Calculated properties

Sn2SiC3 (Imm2) by RPA@r²SCAN => mixing energy relative to SiC and SnC in the F-43m structure 55.02 meV/atom